First-principles data

| crystal | symmetry | system | method | remark | result |
|---|---|---|---|---|---|
| orthorhombic lithium metasilicate | #36 | ion: H, by: interstitial, directions: 1 | a search for hops corrected in HSE06 (with a learned potential, which alone relaxed some or all structures) | - | Em (H_i, lowest-barrier path, HSE06) 0.34 eV |
| orthorhombic Ge2O6Ti (3 1 0) surface | #58 | - | r2SCAN meta-GGA | - | IP 8.07 eV |
| GaTi4Ge2SbO16 | Pmma | - | r2SCAN+rVV10 | - | G 114 GPa; Young's modulus E 292 GPa |
| orthorhombic Li14MnN5 | #65 | - | r2SCAN meta-GGA | - | formation enthalpy -0.44 eV per atom |
| tetragonal HfNi3 | #139 | - | r2SCAN meta-GGA | - | V/N 12.6 Å^3/atom |
| trigonal C3Hg2InTi4 | #156 | - | r2SCAN meta-GGA | - | formation enthalpy -0.69 eV per atom |
| triclinic La6MgO20P4 | #2 | - | HSE06 hybrid DFT | - | calculated direct gap Eg^dir 6.69 eV; mass density 5.10 g/cm^3; E_hull (compound itself excluded from the hull) 67 meV/atom |
| orthorhombic GeNa2Se3 | #36 | - | r2SCAN+rVV10, without spin-orbit coupling, over all directions | - | average electron effective mass 0.75 mₑ |
| monoclinic CsN30Y30 | #12 | - | r2SCAN+rVV10 | - | formation enthalpy -1.93 eV per atom |
| tetragonal niobium arsenide (1 0 3) surface | #109 | - | r2SCAN meta-GGA | - | surface energy 1.96 J/m2 |
| monoclinic In3Ir2Rh4S4Sb | #3 | start: HSE06 | GW (G0W0@HSE06) | - | calculated band gap Eg 0.36 eV |
| rhombohedral MgN9NaSc8 | #160 | spin-unpolarized | r2SCAN meta-GGA | - | formation enthalpy -1.82 eV per atom |
| rhombohedral thallium(III) selenide (20-25) surface | #166 | - | r2SCAN+rVV10 | perhaps lowered by a distortion | surface energy 0.35 J/m2 |
| orthorhombic BaCuLaTe3 | #63 | - | HSE06 hybrid DFT | - | calculated direct gap Eg^dir 1.66 eV |
| monoclinic AsSbSe2Te | #14 | start: r²SCAN | GW (G0W0@r2SCAN) | - | calculated band gap Eg 1.10 eV |
| Cs4Fe5Ge7O24 | P-1 | (100) surface, on: anion | r2SCAN+U | - | H adsorption energy at an anion site -2.58 eV |
| Nb2Ni7 | C2/m | - | the RPA on formation and cohesion (on r2SCAN's orbitals) | - | ΔEf^RPA -0.20 eV per atom; cohesive energy in the random-phase approximation 5.05 eV per atom |
| HgZn3Ge4I16 | Pm | - | r2SCAN meta-GGA | - | magnetic moment 0.00 μ_B/atom |
| orthorhombic Co2ScSi2Zr | #31 | - | r2SCAN meta-GGA | - | mean energy for a set of vacant lattice sites 2.54 eV |
| Ti4AlC3 | P63/mmc | - | HSE06 hybrid DFT | - | calculated band gap Eg 0.00 eV |
| orthorhombic GaHf3N (0 1 1) surface | #63 | - | r2SCAN meta-GGA | - | surface energy 2.13 J/m2 |
| rhombohedral AsCdLi3Se | #166 | - | G0W0@r2SCAN (with r2SCAN's spin-orbit coupling added) | - | minimum vertical band gap from one-shot GW with spin-orbit coupling 1.95 eV; smallest vertical gap minus band gap by single-shot GW including spin-orbit effects 0.00 eV |
| orthorhombic Ca2OSe | #59 | - | r2SCAN meta-GGA | - | mass density 3.55 g/cm^3; E_hull (compound itself excluded from the hull) 53 meV/atom; cohesive energy 5.10 eV per atom |
| tetragonal AlO6SiV | #122 | - | r2SCAN meta-GGA | - | formation enthalpy -2.81 eV per atom |